Relaxed structures from a DFT study of these cases:
- Al on In's site with added F near the interface of amorphous HfO2 on amorphous In2O3
- Al on In's site near the interface of amorphous HfO2 on amorphous In2O3

They can include metastable forms and reference structures, such as a clean host or a free molecule. Learned potentials proposed many of the starting structures, and made any amorphous part.

A periodic cell (AlFHf40In51O158, charge -1), relaxed in r2SCAN:
251
Lattice="11 0 0 0 11 0 0 0 26.2338" pbc="T T T"
O 10.907 9.517 0.038
O 9.545 7.171 0.247
Hf 7.719 8.211 0.184
O 5.927 9.511 0.191
Hf 5.557 5.545 0.326
O 0.031 4.6 0.406
In 9.87 0.274 0.624
O 1.086 0.835 0.6
In 1.837 5.741 0.579
O 3.909 6.547 0.622
O 7.764 0.911 0.746
O 2.74 3.705 1.017
O 2.856 9.647 1.186
In 5.76 0.352 1.38
In 0.781 2.939 1.439
O 3.795 1.28 1.611
In 4.46 8.356 1.604
O 6.509 7.268 1.712
O 8.669 9.332 1.678
O 9.907 2.02 1.923
In 10.684 8.314 1.933
In 7.916 2.88 2.052
O 5.599 4.597 2.087
O 1.46 7.218 2.136
In 2.139 0.134 2.499
O 6.121 1.963 2.707
In 4.218 3.056 2.719
O 0.99 4.713 2.94
O 8.24 4.752 2.983
O 5.507 9.944 3.019
O 0.204 10.15 3.073
O 1.36 1.93 3.3
In 7.417 9.063 3.291
In 6.459 5.899 3.497
O 4.262 7.38 3.534
In 10.123 5.308 3.646
In 2.338 6.388 3.821
O 9.972 7.432 3.788
In 10.274 1.457 3.936
O 8.236 2.033 4.169
O 3.511 4.45 4.197
O 2.637 10.5 4.529
O 7.099 7.536 4.582
In 6.316 0.915 4.661
O 4.338 1.937 4.684
In 1.604 3.546 4.684
O 7.855 10.415 4.801
O 10.458 3.421 4.852
In 4.185 8.949 4.96
In 0.753 9.541 5.048
O 2.203 7.997 5.35
O 6.365 4.909 5.442
In 8.228 3.529 5.63
O 1.285 5.539 5.586
O 10.69 0.438 5.676
O 9.159 5.434 5.682
In 8.886 7.463 5.72
In 4.759 3.603 5.895
O 5.048 10.573 6.067
In 3.215 0.772 6.185
O 6.649 2.293 6.369
O 1.851 2.449 6.439
O 10.269 8.874 6.469
In 8.941 10.582 6.563
O 4.571 7.849 6.829
In 10.754 4.797 6.937
In 2.554 6.671 7.059
In 5.937 6.191 7.196
O 4.093 5.103 7.254
O 7.452 7.73 7.296
O 9.613 3.001 7.417
In 0.315 1.514 7.549
O 4.216 2.259 7.584
O 1.797 10.789 7.594
O 7.325 10.643 7.844
In 5.749 9.183 8.021
In 5.991 1.292 8.122
O 1.517 4.905 8.146
O 10.085 6.395 8.16
O 10.011 0.069 8.381
O 7.271 4.91 8.55
O 1.611 7.645 8.634
In 0.219 9.193 8.601
In 2.968 3.553 8.661
O 4.622 10.843 8.956
In 8.325 6.969 9.057
In 8.546 3.359 9.28
O 5.827 6.993 9.321
O 1.465 2.111 9.37
In 2.526 0.188 9.577
O 7.323 1.69 9.69
In 0.58 5.963 9.673
O 9.406 8.753 9.669
In 8.436 10.723 9.883
O 10.209 4.295 9.953
O 6.592 9.35 10.057
O 4.191 4.165 10.211
In 6.023 5.051 10.322
O 0.99 10.058 10.476
F 3.58 8.995 10.621
Al 6.144 7.78 10.967
O 9.6 1.449 11.12
In 0.253 2.933 11.099
In 5.127 10.567 11.107
O 1.568 4.662 11.249
O 7.794 6.944 11.154
O 3.513 0.847 11.286
O 7.575 4.011 11.32
O 0.257 7.182 11.292
O 5.136 6.483 11.835
In 9.484 8.183 11.816
In 1.767 8.667 11.857
In 3.484 5.108 12.025
O 8.643 10.082 12.061
In 7.789 2.079 12.225
O 6.371 0.606 12.411
O 5.692 8.85 12.382
O 1.027 1.758 12.734
In 10.416 0.182 12.767
O 2.485 6.861 12.781
In 3.186 1.998 12.931
O 10.226 4.024 12.903
O 4.524 3.523 13.005
In 8.373 5.113 13.027
In 0.535 5.739 12.974
O 0.039 9.223 13.235
O 9.616 6.824 13.427
O 3.155 9.34 13.351
In 7.06 9.943 13.586
Hf 4.376 7.714 13.684
O 9.315 1.606 13.904
O 7.213 3.226 13.986
O 1.65 4.104 14.113
O 4.187 5.736 14.239
O 6.896 5.757 14.298
Hf 0.173 2.773 14.546
O 3.796 1.007 14.61
Hf 5.442 4.203 14.754
In 2.278 10.499 14.808
O 5.874 8.303 14.882
O 8.491 9.005 14.89
O 0.658 6.394 15.06
O 6.995 0.343 15.218
O 0.642 0.751 15.162
Hf 10.421 8.023 15.178
Hf 2.501 5.563 15.506
Hf 8.049 2.215 15.591
O 9.635 3.707 15.57
O 1.137 8.995 15.697
O 3.628 3.825 15.917
O 3.295 7.395 15.886
Hf 7.041 7.054 15.956
O 5.991 2.678 16.232
O 9.07 6.569 16.176
Hf 4.956 0.708 16.293
O 3.729 10.055 16.427
O 9.294 0.874 16.589
O 0.919 2.738 16.579
O 5.858 5.462 16.559
Hf 8.187 10.142 16.626
O 9.926 9.074 16.994
Hf 9.373 4.864 17.247
Hf 2.436 8.637 17.211
Hf 0.227 0.972 17.341
O 8.091 3.294 17.447
O 2.033 5.237 17.439
O 7.124 8.536 17.359
O 6.383 0.034 17.592
O 3.706 1.353 17.71
Hf 2.659 3.232 17.651
Hf 6.328 4.141 17.964
O 1.351 10.409 18.012
O 0.857 7.534 18.118
O 7.729 5.656 18.325
O 4.468 3.681 18.535
O 10.698 4.593 18.699
O 8.563 10.224 18.831
O 1.519 1.77 18.908
O 10.1 1.635 19.009
Hf 10.324 8.716 18.98
Hf 6.554 9.738 19.096
O 3.214 9.042 19.154
Hf 2.924 0.19 19.338
Hf 1.328 5.919 19.333
O 5.885 7.919 19.499
O 2.164 3.957 19.653
O 3.273 6.253 19.731
O 9.11 7.39 19.825
O 4.945 10.75 19.911
Hf 0.252 3.043 20.083
O 6.208 4.543 20.103
Hf 7.217 6.48 20.192
Hf 8.977 0.637 20.395
O 10.59 10.105 20.408
Hf 4.136 3.811 20.507
O 7.237 1.862 20.583
O 0.541 7.631 20.61
Hf 4.082 7.759 20.56
O 3.734 1.806 20.72
O 7.198 10.314 21.032
O 0.324 5.051 21.152
O 2.053 10.817 21.199
O 9.612 2.574 21.305
O 8.499 5.237 21.3
Hf 5.624 0.871 21.477
O 5.525 6.677 21.566
Hf 7.492 3.568 21.798
Hf 9.942 6.658 21.832
Hf 0.931 9.237 21.837
O 1.128 2.585 21.956
O 3.223 4.773 22.029
O 7.869 7.668 21.987
O 5.405 2.939 22.138
O 2.834 8.147 22.1
O 9.272 0.24 22.369
O 4.31 0.05 22.746
O 10.062 8.634 22.677
Hf 2.504 1.16 22.806
Hf 8.057 9.64 22.875
Hf 1.334 4.538 22.999
Hf 10.248 1.872 23.244
O 6.527 4.818 23.234
O 0.681 6.558 23.198
Hf 6.559 6.836 23.373
O 8.22 2.797 23.481
O 6.831 0.344 23.567
Hf 4.492 4.435 23.622
O 6.183 8.868 23.61
O 0.807 0.624 23.656
O 3.043 2.862 23.845
O 9.236 6.358 23.885
O 1.217 9.091 23.889
O 10.763 3.741 23.979
O 4.629 6.456 24.048
Hf 2.688 7.354 24.043
O 2.507 5.282 24.526
Hf 5.071 10.351 24.53
Hf 10.508 7.939 24.702
O 8.612 9.075 24.804
O 3.121 0.448 24.886
O 3.593 8.947 24.931
O 9.425 1.194 25.023
Hf 7.483 1.804 25.089
In 9.425 4.832 25.352
O 4.988 3.934 25.533
O 6.923 6.59 25.456
O 5.506 1.182 25.598
O 1.333 7.432 25.636
Hf 1.867 10.055 25.661
In 3.566 2.265 25.891
O 7.886 3.622 26.181

A periodic cell (AlFHf40In51O158, charge -1), relaxed in r2SCAN:
251
Lattice="11 0 0 0 11 0 0 0 26.2338" pbc="T T T"
O 10.908 9.538 0.04
Hf 7.716 8.229 0.216
O 5.878 9.553 0.217
Hf 5.46 5.628 0.265
O 9.524 7.216 0.276
O 10.975 4.618 0.403
In 9.845 0.283 0.61
O 1.087 0.879 0.565
O 3.81 6.619 0.6
O 7.748 0.919 0.723
In 1.752 5.778 0.72
O 2.714 3.752 0.991
O 2.832 9.727 1.149
In 5.744 0.429 1.357
In 0.764 2.952 1.401
O 3.786 1.344 1.578
In 4.406 8.417 1.564
O 6.456 7.348 1.685
O 8.678 9.403 1.678
O 9.915 2.022 1.874
In 7.946 2.925 2.01
O 5.542 4.734 2.042
In 10.694 8.414 1.955
O 1.474 7.35 2.187
In 2.147 0.203 2.473
O 6.099 2.111 2.607
In 4.187 3.174 2.66
O 1.006 4.813 2.859
O 8.236 4.784 2.998
O 0.213 10.244 3.118
O 5.615 10.178 3.114
O 1.365 1.999 3.28
In 7.471 9.192 3.332
In 6.481 5.996 3.438
O 4.268 7.575 3.52
In 10.141 5.37 3.605
O 9.95 7.478 3.736
In 10.281 1.442 3.901
In 2.37 6.531 3.866
O 8.246 2.037 4.049
O 3.48 4.615 4.159
In 6.313 1 4.515
O 7.13 7.616 4.545
O 2.7 10.573 4.485
O 4.284 2.114 4.575
In 1.578 3.653 4.64
O 10.431 3.457 4.726
O 7.908 10.486 4.88
In 4.28 9.097 5.009
In 0.842 9.66 5.114
O 6.396 5.062 5.387
O 2.277 8.09 5.41
In 8.276 3.597 5.486
O 1.237 5.623 5.56
O 10.683 0.485 5.687
O 9.21 5.49 5.673
In 8.948 7.521 5.666
In 4.777 3.778 5.795
O 5.115 10.856 6.026
In 3.199 0.935 6.076
O 6.643 2.446 6.155
O 1.781 2.562 6.415
O 10.374 8.885 6.466
In 8.977 10.541 6.634
O 4.695 8.055 6.823
In 10.731 4.859 6.998
In 6.024 6.376 7.126
In 2.596 6.708 7.055
O 4.179 5.262 7.214
O 7.614 7.884 7.248
O 4.195 2.388 7.414
O 9.586 3.019 7.359
In 0.308 1.536 7.526
O 1.872 10.853 7.494
In 5.97 1.333 7.764
O 7.419 10.793 8.011
O 1.546 4.949 8.106
O 10.129 6.449 8.249
In 5.847 9.24 8.244
O 10.135 0.02 8.401
O 7.322 5.04 8.526
In 2.907 3.519 8.559
In 0.321 9.134 8.577
O 1.718 7.614 8.677
O 4.663 10.947 8.855
In 8.314 7.029 9.082
O 6.025 7.352 9.222
O 1.476 2.065 9.348
In 8.58 3.326 9.28
In 2.63 0.21 9.513
O 6.588 2.311 9.538
In 0.648 5.923 9.721
O 9.535 8.771 9.691
O 10.334 4.23 9.86
In 8.629 10.715 9.985
O 4.027 4.178 10.138
In 5.992 4.607 10.106
O 6.635 9.712 10.361
O 1.326 9.88 10.394
O 9.261 1.72 10.643
In 5.594 0.575 10.729
F 4.193 8.502 10.76
Al 5.934 7.911 11.012
In 0.281 2.835 11.087
O 3.635 0.968 11.207
O 7.836 7.269 11.161
O 7.67 4.201 11.337
O 1.574 4.624 11.376
O 0.386 7.105 11.378
O 5.54 6.105 11.611
In 9.667 8.225 11.811
In 2.016 8.58 11.847
In 3.587 5.17 11.995
O 8.913 10.186 12.086
O 6.721 0.905 12.375
In 8.181 2.466 12.408
In 7.642 5.837 12.699
O 1.019 1.625 12.754
O 10.203 3.703 12.842
O 2.808 6.923 12.766
O 5.917 8.49 12.775
In 3.124 1.988 12.917
O 4.466 3.517 13.032
In 0.311 5.552 12.958
O 0.201 8.989 13.285
O 9.485 6.777 13.389
O 3.243 9.366 13.438
In 7.11 10.088 13.369
In 10.292 10.81 13.58
O 9.284 1.557 14.01
O 7.117 3.169 14.138
Hf 4.385 7.792 14.114
O 1.566 4.063 14.168
O 4.213 5.728 14.322
Hf 0.146 2.695 14.522
O 3.752 1.02 14.633
O 6.835 5.698 14.551
O 8.783 9.366 14.701
Hf 5.378 4.113 14.825
In 2.279 10.471 14.837
O 0.664 6.358 14.941
O 6.913 0.281 15.19
O 0.537 0.604 15.165
Hf 10.422 7.94 15.187
O 5.906 8.201 15.353
Hf 2.469 5.479 15.49
O 9.66 3.622 15.631
Hf 7.977 2.179 15.665
O 1.111 8.956 15.736
O 3.556 3.729 15.92
O 3.232 7.345 15.952
O 9.068 6.538 16.207
Hf 4.923 0.633 16.29
Hf 6.964 6.834 16.3
O 5.938 2.579 16.357
O 3.698 9.971 16.411
O 9.229 0.797 16.626
O 0.933 2.562 16.577
Hf 8.136 10.072 16.575
O 5.648 5.311 16.703
O 9.898 9.032 16.984
Hf 9.366 4.806 17.235
Hf 2.37 8.609 17.273
Hf 0.155 0.902 17.417
O 1.949 5.147 17.412
O 8.074 3.263 17.495
O 7.308 8.454 17.528
O 6.346 10.909 17.567
O 3.649 1.25 17.721
Hf 2.613 3.148 17.665
Hf 6.277 4.019 18.038
O 1.312 10.359 18.047
O 0.8 7.476 18.113
O 7.62 5.665 18.251
O 4.424 3.528 18.581
O 10.66 4.538 18.708
O 8.569 10.237 18.841
O 10.059 1.625 19.025
O 1.481 1.713 18.962
Hf 10.256 8.676 18.971
Hf 6.575 9.69 19.115
O 3.166 9.024 19.205
Hf 1.29 5.869 19.33
Hf 2.91 0.151 19.385
O 5.826 7.886 19.501
O 2.136 3.918 19.661
O 3.23 6.245 19.684
O 9.067 7.335 19.828
O 4.948 10.722 19.924
Hf 0.227 3.01 20.11
O 6.166 4.516 20.123
Hf 7.167 6.456 20.202
Hf 8.962 0.603 20.414
O 10.564 10.053 20.41
Hf 4.1 3.729 20.535
O 7.218 1.836 20.574
O 0.502 7.578 20.606
Hf 4.041 7.711 20.583
O 3.682 1.744 20.781
O 7.204 10.286 21.044
O 0.301 5.014 21.152
O 2.007 10.77 21.243
O 9.591 2.544 21.321
O 8.466 5.204 21.282
Hf 5.631 0.817 21.509
O 5.502 6.664 21.597
Hf 7.474 3.534 21.803
Hf 9.911 6.623 21.831
Hf 0.903 9.174 21.838
O 1.102 2.541 21.976
O 3.214 4.767 22.006
O 7.844 7.647 21.977
O 5.394 2.896 22.146
O 2.796 8.077 22.131
O 9.283 0.207 22.386
O 10.034 8.598 22.681
O 4.286 10.983 22.737
Hf 2.506 1.129 22.814
Hf 8.052 9.615 22.886
Hf 1.325 4.523 23.002
O 6.512 4.799 23.229
O 0.623 6.52 23.212
Hf 10.253 1.842 23.255
Hf 6.583 6.814 23.402
O 6.804 0.339 23.52
O 8.228 2.797 23.482
Hf 4.473 4.439 23.616
O 6.186 8.849 23.638
O 0.824 0.611 23.741
O 3.027 2.864 23.823
O 9.161 6.347 23.885
O 1.184 9.057 23.905
O 10.76 3.718 23.983
O 4.654 6.444 24.133
Hf 2.664 7.336 24.102
O 2.519 5.272 24.48
Hf 5.061 10.342 24.535
Hf 10.479 7.92 24.722
O 8.6 9.086 24.816
O 3.146 0.475 24.867
O 3.559 8.963 24.939
O 9.405 1.171 25.006
Hf 7.468 1.805 25.078
In 9.404 4.799 25.309
O 4.97 3.949 25.529
O 6.93 6.604 25.476
O 5.502 1.198 25.555
O 1.27 7.362 25.648
Hf 1.833 10.133 25.611
In 3.554 2.298 25.873
O 7.891 3.601 26.152

A periodic cell (AlFHf40In51O158, charge +1), relaxed in HSE06:
251
Lattice="11 0 0 0 11 0 0 0 26.2338" pbc="T T T"
O 10.87 9.462 0.12
O 9.452 7.008 0.162
Hf 7.721 8.082 0.238
O 5.863 9.417 0.2
Hf 5.449 5.514 0.344
O 0.017 4.544 0.487
In 9.877 0.261 0.558
O 1.093 0.809 0.584
O 7.788 0.78 0.703
O 3.807 6.51 0.657
In 1.736 5.755 0.784
O 2.735 3.683 1.002
O 2.818 9.693 1.172
In 0.825 2.854 1.347
In 5.788 0.267 1.379
In 4.381 8.342 1.565
O 3.843 1.285 1.655
O 6.463 7.146 1.718
O 8.615 9.158 1.785
O 9.941 1.956 1.866
In 7.974 2.817 1.997
O 5.647 4.496 2.066
In 10.69 8.526 2.129
O 1.383 7.384 2.152
In 2.165 0.175 2.514
O 6.219 1.853 2.675
O 8.43 4.763 2.703
In 4.332 2.982 2.81
O 1.107 4.922 3.004
O 5.507 9.851 2.994
O 1.392 2.031 3.263
O 0.241 10.32 3.263
In 6.727 5.729 3.353
In 7.362 8.992 3.409
O 4.098 7.506 3.495
In 10.162 5.322 3.619
O 9.967 7.43 3.802
In 10.327 1.481 3.882
In 2.218 6.637 3.888
O 8.322 2.192 4.106
O 3.591 4.428 4.224
O 2.763 10.749 4.545
O 7.139 7.331 4.622
In 6.521 0.99 4.679
In 1.674 3.621 4.669
O 4.653 2.044 4.832
O 10.559 3.502 4.838
In 4.16 9.131 4.811
O 7.935 10.377 4.821
O 6.558 4.708 5.354
O 2.173 8.215 5.402
In 0.898 9.953 5.359
O 9.261 5.53 5.687
O 1.518 5.631 5.687
In 9.153 7.607 5.737
O 10.547 0.72 5.752
In 8.493 3.46 5.778
In 4.72 3.855 5.913
O 5.231 10.594 5.973
In 3.462 0.855 6.35
O 7.396 1.757 6.538
O 2.018 2.577 6.495
In 6.286 6.508 6.505
O 10.281 9.137 6.543
O 4.682 7.956 6.571
In 8.81 10.831 6.697
In 10.915 5.021 6.962
In 2.746 6.89 7.066
O 7.583 8.02 7.193
O 1.698 10.816 7.272
O 4.508 5.476 7.372
In 0.399 1.654 7.525
O 4.451 2.555 7.538
O 9.778 3.33 7.586
In 5.631 9.365 7.864
In 6.133 1.373 8.194
O 1.712 5.045 8.237
O 10.236 6.584 8.166
O 7.347 10.605 8.291
O 4.418 0.076 8.446
O 10.073 0.308 8.407
O 7.377 5.532 8.472
O 1.726 7.806 8.604
In 0.444 9.474 8.552
In 2.982 3.518 8.666
In 8.492 7.369 8.963
O 1.576 2.111 9.387
O 6.73 2.867 9.397
In 8.571 3.858 9.441
In 5.573 5.802 9.426
O 5.561 7.961 9.446
In 0.735 6.163 9.677
O 9.675 9.049 9.731
In 8.748 0.041 10.045
In 3.016 0.352 9.952
O 4.255 4.356 10.13
O 10.338 4.596 10.231
O 1.42 10.162 10.389
O 9.393 2.008 10.708
O 6.735 0.41 10.765
F 4.213 9.75 10.921
O 8.114 7.219 10.963
In 0.365 2.913 11.056
O 3.803 1.747 11.243
In 5.575 2.912 11.156
Al 4.955 8.112 11.174
O 3.307 7.37 11.267
O 0.422 7.196 11.414
O 7.406 4.224 11.492
O 1.682 4.706 11.536
O 5.558 6.33 11.506
In 9.648 8.315 11.792
In 1.87 8.725 11.803
O 6.73 1.19 12.017
In 3.609 5.442 11.985
O 8.756 10.244 12.118
In 8.433 2.732 12.483
In 7.432 6.084 12.532
O 0.988 1.667 12.737
In 0.118 5.583 12.819
O 5.683 8.666 12.783
O 4.591 3.704 12.975
O 10.255 3.734 12.958
In 2.968 2.327 13.099
In 6.895 10.275 13.13
O 0.171 9.088 13.219
O 9.408 6.846 13.373
O 3.045 9.1 13.488
In 10.103 10.761 13.691
O 9.254 1.572 14.021
O 3.921 6.062 14.073
O 7.099 3.146 14.161
O 1.697 3.862 14.209
O 6.706 5.799 14.444
O 3.656 0.993 14.545
Hf 0.156 2.63 14.555
Hf 4.399 8.068 14.606
O 0.742 6.334 14.698
O 8.837 9.29 14.678
Hf 5.457 4.186 14.817
In 2.18 10.444 14.751
O 6.863 0.252 15.014
O 0.47 0.54 15.147
Hf 10.399 7.887 15.154
O 6.188 8.312 15.405
Hf 2.429 5.448 15.472
Hf 7.958 2.103 15.682
O 9.641 3.51 15.695
O 1.128 8.844 15.694
O 3.636 3.815 15.877
O 3.815 9.729 16.027
Hf 4.887 0.593 16.188
O 9.132 6.403 16.183
O 3.326 7.188 16.219
O 5.909 2.519 16.301
Hf 7.094 6.768 16.325
Hf 8.061 9.93 16.484
O 9.162 0.666 16.573
O 0.938 2.466 16.564
O 5.725 5.272 16.643
O 9.87 8.949 16.952
Hf 9.343 4.68 17.298
O 1.823 5.04 17.349
Hf 2.295 8.553 17.319
Hf 0.118 0.835 17.414
O 6.281 10.751 17.422
O 8.022 3.151 17.529
O 3.594 1.1 17.587
Hf 2.594 3.107 17.643
O 7.384 8.323 17.597
O 1.361 10.345 17.948
Hf 6.246 3.949 18.029
O 0.776 7.432 18.098
O 7.619 5.582 18.222
O 4.413 3.373 18.552
O 10.636 4.449 18.736
O 8.524 10.197 18.809
O 1.493 1.67 18.93
O 10.062 1.553 19.01
Hf 10.151 8.589 18.964
Hf 6.553 9.653 19.092
O 3.184 9.029 19.15
Hf 1.251 5.805 19.341
Hf 2.906 0.123 19.411
O 5.801 7.865 19.494
O 2.139 3.874 19.609
O 3.168 6.253 19.611
O 9.001 7.26 19.841
O 4.959 10.722 19.887
Hf 0.232 2.93 20.123
O 6.11 4.463 20.073
Hf 7.117 6.405 20.225
Hf 8.94 0.54 20.416
O 10.539 9.973 20.352
Hf 4.094 3.632 20.53
O 7.206 1.771 20.581
O 0.436 7.499 20.572
Hf 4.008 7.669 20.56
O 3.647 1.668 20.782
O 7.19 10.218 21.032
O 0.29 4.929 21.137
O 8.427 5.121 21.241
O 1.965 10.705 21.231
O 9.599 2.448 21.305
Hf 5.633 0.741 21.535
O 5.447 6.618 21.551
Hf 7.434 3.472 21.814
Hf 9.865 6.533 21.84
Hf 0.854 9.1 21.826
O 1.096 2.481 21.982
O 3.187 4.663 21.967
O 7.794 7.545 21.994
O 5.373 2.818 22.114
O 2.738 8.04 22.081
O 9.277 0.119 22.372
O 9.992 8.509 22.661
O 4.261 10.92 22.745
Hf 2.491 1.064 22.84
Hf 8.026 9.538 22.894
Hf 1.292 4.449 23.002
Hf 10.235 1.786 23.25
O 6.447 4.753 23.176
O 0.629 6.467 23.165
Hf 6.481 6.764 23.408
O 6.772 0.269 23.514
O 8.191 2.696 23.453
Hf 4.414 4.382 23.62
O 6.145 8.8 23.602
O 0.811 0.569 23.758
O 3.034 2.78 23.843
O 9.198 6.231 23.862
O 1.127 9.002 23.905
O 10.739 3.656 24.007
O 4.566 6.408 24.05
Hf 2.599 7.272 24.064
O 2.503 5.201 24.433
Hf 5.031 10.262 24.552
Hf 10.443 7.822 24.714
O 8.568 8.975 24.821
O 3.14 0.413 24.91
O 3.504 8.897 24.933
O 9.393 1.098 24.976
Hf 7.465 1.729 25.083
In 9.432 4.791 25.413
O 4.984 3.888 25.513
O 6.824 6.521 25.465
O 5.513 1.097 25.608
O 1.241 7.262 25.624
Hf 1.817 10.058 25.632
In 3.6 2.234 25.919
O 7.931 3.494 26.146

A periodic cell (AlFHf40In51O158, charge +1), relaxed in HSE06:
251
Lattice="11 0 0 0 11 0 0 0 26.2338" pbc="T T T"
O 10.878 9.517 0.06
Hf 7.707 8.189 0.232
Hf 5.515 5.559 0.327
O 9.515 7.186 0.281
O 5.845 9.493 0.257
O 0.024 4.56 0.393
In 9.871 0.281 0.6
O 1.076 0.838 0.599
In 1.788 5.719 0.575
O 3.846 6.529 0.588
O 7.767 0.872 0.733
O 2.725 3.692 1.011
O 2.799 9.66 1.175
In 5.759 0.363 1.39
In 0.779 2.925 1.445
In 4.372 8.341 1.504
O 3.792 1.28 1.611
O 6.466 7.231 1.703
O 8.618 9.282 1.757
O 9.926 1.977 1.919
In 7.955 2.818 2.029
In 10.65 8.31 1.951
O 5.563 4.619 2.079
O 1.391 7.176 2.131
In 2.124 0.135 2.486
O 6.127 2.015 2.666
In 4.213 3.063 2.7
O 0.966 4.681 2.94
O 8.305 4.681 2.95
O 0.191 10.135 3.099
O 5.61 10.128 3.156
O 1.349 1.912 3.311
In 6.593 5.825 3.416
O 4.155 7.51 3.445
In 7.39 9.059 3.374
In 10.137 5.285 3.682
In 2.317 6.386 3.795
O 9.966 7.393 3.812
In 10.296 1.402 3.929
O 8.254 1.919 4.131
O 3.48 4.441 4.186
O 2.611 10.487 4.519
In 6.313 0.871 4.581
O 4.329 1.911 4.641
O 7.096 7.446 4.574
In 1.575 3.546 4.673
O 10.419 3.379 4.851
In 4.112 8.953 4.928
O 7.794 10.311 4.983
In 0.74 9.518 5.05
O 6.392 4.828 5.349
O 2.192 7.968 5.36
In 8.267 3.427 5.593
O 1.234 5.522 5.564
O 10.672 0.409 5.695
O 9.121 5.399 5.716
In 8.908 7.445 5.712
In 4.766 3.57 5.839
In 3.18 0.793 6.117
O 5.015 10.532 6.081
O 6.635 2.234 6.281
O 1.813 2.467 6.429
O 10.292 8.839 6.484
In 8.958 10.543 6.642
O 4.62 7.806 6.789
In 6.014 6.206 6.931
In 10.723 4.801 6.968
In 2.562 6.59 7.015
O 4.144 5.097 7.187
O 7.457 7.817 7.263
In 0.328 1.489 7.535
O 4.165 2.205 7.495
O 9.606 2.992 7.456
O 1.87 10.809 7.561
In 5.771 9.323 7.731
In 5.955 1.325 8.081
O 1.504 4.888 8.13
O 7.41 10.75 8.072
O 10.078 6.367 8.222
O 10.121 10.994 8.379
In 2.911 3.486 8.556
O 7.032 5.402 8.64
O 1.662 7.573 8.585
In 0.32 9.132 8.57
O 4.746 10.781 9.012
In 8.334 7.034 9.079
O 1.438 2.078 9.369
O 6.757 2.575 9.437
In 8.686 3.257 9.393
In 2.58 0.201 9.531
In 0.626 5.974 9.69
O 6.35 8.336 9.657
O 9.506 8.714 9.71
O 10.297 4.29 9.992
In 8.722 10.683 9.982
O 4.003 3.955 10.205
In 5.98 4.419 10.187
O 1.135 9.963 10.367
O 6.869 9.445 10.454
F 3.669 8.894 10.645
O 9.183 1.615 10.72
In 0.362 2.98 11.138
In 5.059 10.429 11.185
O 3.52 0.773 11.29
O 1.597 4.766 11.325
O 5.319 6.111 11.265
O 7.959 6.933 11.319
O 0.366 7.193 11.333
Al 6.284 7.526 11.322
O 7.657 4.004 11.433
In 3.558 5.229 11.945
In 9.627 8.209 11.868
In 1.864 8.711 11.871
O 8.798 10.121 12.148
In 7.763 2.069 12.297
O 6.414 0.49 12.352
O 5.64 8.637 12.533
O 1.111 1.917 12.749
O 2.693 6.98 12.807
In 3.243 2.035 12.853
O 10.254 4.09 12.942
O 4.481 3.625 13
In 8.403 5.223 12.991
In 0.599 5.796 13.01
O 0.167 9.091 13.301
O 3.172 9.48 13.394
O 9.67 6.867 13.506
In 7.048 9.887 13.606
In 10.156 10.844 13.663
O 9.275 1.686 13.864
O 7.095 3.116 14.027
O 1.63 4.211 14.202
Hf 4.233 7.898 14.173
O 4.29 5.852 14.278
Hf 0.181 2.845 14.487
O 7.021 5.646 14.47
O 3.785 1.115 14.616
Hf 5.437 4.201 14.768
O 8.811 9.411 14.78
In 2.288 10.62 14.836
O 6.074 8.268 14.979
O 0.528 0.719 15.078
O 0.764 6.463 15.08
O 6.969 0.338 15.222
Hf 10.496 8.001 15.242
Hf 2.554 5.53 15.54
Hf 8.02 2.255 15.628
O 9.635 3.703 15.607
O 1.162 9.082 15.727
O 3.633 3.814 15.922
O 3.31 7.429 15.973
O 9.098 6.6 16.223
Hf 7.039 6.909 16.169
Hf 4.963 0.72 16.287
O 5.989 2.683 16.294
O 3.792 10.012 16.298
O 0.967 2.651 16.528
O 9.286 0.899 16.574
O 5.717 5.422 16.614
Hf 8.186 10.174 16.657
O 9.928 9.095 17.028
Hf 9.367 4.86 17.261
Hf 2.394 8.722 17.281
Hf 0.2 1.002 17.398
O 2.009 5.204 17.435
O 7.191 8.544 17.383
O 8.08 3.318 17.487
O 6.372 0.03 17.6
O 3.683 1.303 17.704
Hf 2.65 3.212 17.669
Hf 6.288 4.112 17.989
O 1.41 10.48 17.984
O 0.858 7.561 18.12
O 7.636 5.726 18.224
O 4.453 3.599 18.568
O 10.691 4.587 18.694
O 8.554 10.257 18.838
O 1.512 1.801 18.925
O 10.097 1.642 19.022
Hf 10.265 8.69 19.006
Hf 6.551 9.749 19.116
O 3.217 9.11 19.165
Hf 1.32 5.919 19.338
Hf 2.94 0.229 19.404
O 5.86 7.933 19.485
O 2.167 3.973 19.661
O 3.239 6.324 19.694
O 9.043 7.38 19.831
O 4.961 10.76 19.956
Hf 0.247 3.055 20.116
O 6.193 4.547 20.098
Hf 7.173 6.486 20.213
Hf 8.971 0.638 20.424
O 10.58 10.088 20.396
Hf 4.13 3.77 20.535
O 7.234 1.857 20.611
O 0.481 7.61 20.6
Hf 4.064 7.786 20.57
O 3.705 1.788 20.771
O 7.216 10.304 21.042
O 0.31 5.033 21.143
O 2.012 10.81 21.228
O 9.615 2.546 21.318
O 8.481 5.224 21.273
Hf 5.656 0.847 21.546
O 5.499 6.709 21.556
Hf 7.475 3.569 21.816
Hf 0.9 9.214 21.845
Hf 9.917 6.634 21.851
O 1.123 2.574 21.967
O 3.221 4.768 22.017
O 7.845 7.636 22.018
O 5.402 2.928 22.144
O 2.791 8.15 22.094
O 9.28 0.213 22.383
O 10.031 8.606 22.686
O 4.283 0.029 22.76
Hf 2.502 1.155 22.822
Hf 8.049 9.622 22.894
Hf 1.329 4.529 22.994
O 6.495 4.837 23.209
O 0.685 6.55 23.163
Hf 10.247 1.853 23.256
Hf 6.502 6.851 23.397
O 6.794 0.355 23.526
O 8.215 2.799 23.487
Hf 4.466 4.436 23.632
O 6.162 8.883 23.621
O 0.815 0.631 23.711
O 3.042 2.861 23.848
O 9.265 6.32 23.916
O 1.17 9.081 23.902
O 10.763 3.724 23.968
O 4.589 6.463 24.043
Hf 2.637 7.35 24.048
O 2.495 5.274 24.506
Hf 5.035 10.347 24.544
Hf 10.472 7.924 24.725
O 8.572 9.053 24.824
O 3.125 0.464 24.9
O 3.542 8.957 24.938
O 9.407 1.175 25.01
Hf 7.475 1.796 25.091
In 9.435 4.769 25.334
O 4.989 3.931 25.529
O 6.886 6.598 25.458
O 5.512 1.161 25.601
O 1.277 7.384 25.624
Hf 1.823 10.099 25.638
In 3.575 2.27 25.897
O 7.912 3.577 26.177
